Simulation summary

CaAg (Cmcm), (001) surface, 18.3 Å film
functional: r2SCAN meta-GGA
calculated band-gap energy: 0.00 eV

Mg$_2$ZnCd$_3$O$_6$ (Cm, monoclinic)
functional: SevenNet-l3i5 (machine-learned potential)
atomic volume: 14.5 Å³/atom

WReS$_3$Te (P2$_1$/m, monoclinic), sheet, 1-layer-thick film
functional: r2SCAN+rVV10
mean distance to the closest neighbouring atom: 2.435 angstrom
height difference Δz between the highest and lowest atoms: 3.514 angstrom
cell length a: 3.188 angstrom
unit-cell parameter b: 5.691 angstrom

hexagonal WC (P-6m2), (11-20) surface, 4.4 Å film
functional: DFT (PBE)
surface energy γ: 3.84 J m⁻²
measured: WC (P-6m2): mean surface energy 2.8 J/m²

Cu, (111) surface plane, 16.4-Å-thick slab
functional: PW91
D(E) averaged from about 0.2 eV below to about 0.2 eV above E$_F$: 0.309 states/eV per atom

FePtGeSi (P21), (100) surface, 14.2 Å film
functional: MACE-MPA-0 (machine-learned potential)
surface energy γ: 1.03 J m⁻²

TiNbGe$_4$ (F222, orthorhombic), (110) surface plane, 8.6-Å-thick slab
functional: PET-OMAD-S (machine-learned potential)
surface energy γ: 1.97 J m⁻²

In$_6$AlP$_5$As$_2$ (R3m, rhombohedral), silicon at the indium position (Si$_\text{In}$) (site 3 of 6), Si doping level: 5.56%
functional: DFT (PBE)
cell length a: 4.196 angstrom
lattice parameter c: 72.00 angstrom
⟨d$_{NN}$⟩ (dopant site, 4-fold coordination): 2.366 angstrom
ΔV$_{atom}$/V$_{atom}$: -0.911 %

HfTaC$_2$ (R$\bar{3}$m, rhombohedral), (11$\bar{2}$0) surface plane, 9.7-Å-thick slab
functional: r2SCAN+SOC
D(E) averaged from about 0.2 eV below to about 0.2 eV above E$_F$: 0.357 states/eV per atom

ordered InTe$_{0.5}$Se$_{0.5}$ (C2/m, monoclinic)
functional: r2SCAN+D3(BJ)
cell length a: 17.89 angstrom
unit-cell parameter b: 4.258 angstrom
lattice parameter c: 12.77 angstrom
crystallographic density D$_x$: 6.059 g/cm³
mean distance to the closest neighbouring atom: 2.752 angstrom
lattice angle β of the conventional cell: 100.4 deg

GeO$_2$, (001) film, approx. thickness 7 Å, Hf instead of the outermost Ge
functional: SCAN
EA: 2.24 eV

AlGaB$_2$P$_4$ (P$\bar{4}$2m, tetragonal)
functional: DFT (PBE)
effective mass of electrons: 0.33 m₀